{"formula": "Ag2CaS2", "sg": "P-3m1, trigonal", "xc": "SevenNet-0 (machine-learned potential)", "volume [Å³/atom]": 21.2}
{"formula": "AgYSe2", "sg": "P-3m1, trigonal", "case": "(11-20) surface plane, 8.0 Å film", "xc": "mBEEF", "calculated smallest direct gap [eV]": 2.251}
{"formula": "Ag2Pd3Pt", "sg": "P2_1/m, monoclinic", "case": "(100) surface plane, 7.9 Å film", "xc": "r²SCAN", "surface energy [J/m2]": 1.58}
{"formula": "Li3NbO4", "sg": "I-43m", "xc": "LDA", "remark": "doubtful: it includes the strain energy of another functional's geometry", "formation energy [eV/atom]": -2.74}
{"formula": "Zn2CuGaS4", "sg": "I-42m", "xc": "PET-MAD-S 1.6+D3(BJ) (machine-learned potential)", "formation energy [eV/atom]": -0.91}
{"formula": "fluorite neptunium dioxide", "case": "(311) surface plane, 8.0 Å film", "xc": "PBEsol", "surface energy [J/m2]": 1.79}
{"formula": "WMo4NbCN5", "sg": "Pm, monoclinic", "xc": "r²SCAN", "mean distance from W to its 6 nearest neighbours [Å]": 2.164, "mean distance from Mo to its 6 nearest neighbours [Å]": 2.191}
{"formula": "SnOsNbLi", "sg": "F-43m, cubic", "case": "(110) surface plane, 8.9 Å film", "xc": "HSE06", "calculated band gap [eV]": 0.00}
{"formula": "Hf3Zr5N8", "sg": "P-1", "xc": "HSE06", "density of states within about 0.4 eV of the Fermi level [states/eV per atom]": 0.264}
{"formula": "X1-LSO", "case": "point defect Li_Si, 1 in 4", "xc": "PBEsol+U", "net spin moment of the cell [μB]": 3, "largest spin moment on one atom [μB]": 0.699}
{"formula": "BaZn2Al4Ga", "sg": "Immm", "xc": "PBEsol", "formation energy [eV/atom]": -0.18}
{"formula": "Rh4Cr", "sg": "I4/m, tetragonal", "case": "(110) surface plane, 12.6 Å film", "xc": "BLYP", "remark": "doubtful: it includes the strain energy of another functional's geometry", "surface energy [J/m2]": 1.89}
{"formula": "Na2HgSe2", "sg": "I4/mmm", "case": "(110) surface, 9.0 Å film", "xc": "HSE06", "surface energy [J/m2]": 0.13}
{"formula": "Rb2SbF5", "sg": "Cmcm", "xc": "HISS+SOC", "calculated smallest direct gap [eV]": 6.775}
{"formula": "potassium tritelluride (K2Te3)", "sg": "Pnma, orthorhombic", "case": "point defect Se_Te (6-fold site), 1 in 24", "xc": "LDA", "remark": "doubtful: it includes the strain energy of another functional's geometry", "substitution energy [eV]": -0.01}
{"formula": "RuNbK2O6", "sg": "Fm-3m, cubic", "xc": "HSE12s", "density of states within about 0.4 eV of the Fermi level [states/eV per atom]": 0.422}